* Pd₃Se₈ (R3̄, no. 148): r2SCAN volume 22 Å³ per atom